First-principles data

| Crystal | Symmetry | Theory | Enthalpy of formation [eV per atom] |
|---|---|---|---|
| Sc3HfZr2P6 | C2/m | HSE06 | -1.62 |